DFT results

Li5OCl3 in P4/mmm by DFT-r2SCAN -> bulk modulus 42 GPa